Calculated properties

We ran r2SCAN on a sheet of 1T-TiSe2 (P-3m1) (1 layer) (remark: doubtful: it includes the strain energy of another functional's geometry) and found that its E$_{f}$ is -1.3 eV atom⁻¹. We ran PBEsol on a neutral germanium vacancy (site 2 of 4) in ordered Ge$_{0.8}$Si$_{0.2}$ (C2/m, monoclinic) (30-atom cell) and found that its avg. 1NN radial relaxation around the defect (+ outward, − inward) is -0.582 angstrom and its displacement d$_{max}$ of the most displaced host atom is 2.022 angstrom. We ran PBE on ZrTiS2Se2 (P3m1) (under -3% of biaxial strain in the (0001) plane) and found that its calculated energy gap between occupied and unoccupied states is 0.000 eV. We ran SevenNet-0 (machine-learned potential) on Ti$_{6}$CN$_{5}$ (Cmmm, orthorhombic) and found that its bulk modulus B$_{0}$ is 277 GPa. When a (11$\bar{2}$0)-oriented w-BN surface (12.7 Å film) is calculated with PBEsol, the E$_{surf}$ is 2.6 J/m². We ran PET-OMAD-S (machine-learned potential) on ordered Sn$_{0.25}$Ge$_{0.75}$ (Fmm2, orthorhombic) and found that its E$_{f}$ is 0.1 eV atom⁻¹. When BiNbSe$_{4}$ (Pmn2$_{1}$, orthorhombic) is calculated with PBE+D3(BJ), the E$_{f}$ is -0.5 eV atom⁻¹. We ran HSE06 on ordered Mg$_{0.5}$Cd$_{0.5}$S$_{0.5}$Se$_{0.5}$ (Pmm2, orthorhombic) and found that its calculated largest gap near E$_{F}$ is 2.682 eV and its calculated energy gap between occupied and unoccupied states is 2.682 eV.